crystal & space group & functional & result \\
\hline
Bi6IrRu & C2/m & r2SCAN+rVV10 & plasma frequency 2.25 eV; rms Fermi velocity 2.38 ×10⁵ m/s; resistivity times mean free path 27.1 ×10⁻¹⁶ Ω m²; lowest plasma frequency 2.20 eV; highest plasma frequency 2.34 eV; resistivity times mean free path along best axis 25.1 ×10⁻¹⁶ Ω m² \\
Sc3Se2Si & Immm & DFT-r2SCAN & field gradient Vzz (Si) 0.83 ×10²¹ V/m²; field gradient's asymmetry (Si) 0.20; field gradient Vzz (Se) -2.07 ×10²¹ V/m²; field gradient's asymmetry (Se) 0.35 \\
S2Sn3Te & Immm & r2SCAN+rVV10 & states at the Fermi level 0.030 per eV per atom \\
O12Pu2S3 & C2/c & r2SCAN+U & formation energy -2.27 eV per atom \\
MnNiSe3Sn & P21/m & r2SCAN+rVV10 & volume 21.9 Å³ per atom \\
PdCu9Au2 & P4/mmm & DFT-r2SCAN & unscreened plasma energy of free electrons 6.44 eV; least unscreened plasma energy over polarisations 6.24 eV; plasmonic quality −ε1/ε2 at 633 nm 1.0; sunlight absorbed by an opaque piece 25 %; daylight through a 10 nm film 34 %; width of hyperbolic range 0.00 eV \\
BaP2Pd & Cmcm & DFT-r2SCAN & formation energy -0.88 eV per atom \\
Al2Ni2Sc & P4/nmm & DFT-r2SCAN & mean Bader charge (Sc) 1.61 e; mean Bader charge (Ni) -2.26 e; mean Bader charge (Al) 1.46 e \\
CeOs2Si2 & I4/mmm & DFT-r2SCAN & plasma frequency 3.28 eV; rms Fermi velocity 2.90 ×10⁵ m/s; resistivity times mean free path 16.6 ×10⁻¹⁶ Ω m²; lowest plasma frequency 2.87 eV; highest plasma frequency 3.98 eV; resistivity times mean free path along best axis 13.2 ×10⁻¹⁶ Ω m² \\
trirutile O6Ta2V & - & r2SCAN+U & hole mass (in the ab plane) 7.7 m_e; hole mass (along c) 4.6 m_e \\
Co7P4 & P-6m2 & DFT-r2SCAN & formation energy -0.40 eV per atom \\
CuFeIO6 & Pc & DFT-r2SCAN & mean Bader charge (Cu) 1.33 e; mean Bader charge (Fe) 1.92 e; mean Bader charge (I) 3.59 e; mean Bader charge (O) -1.14 e \\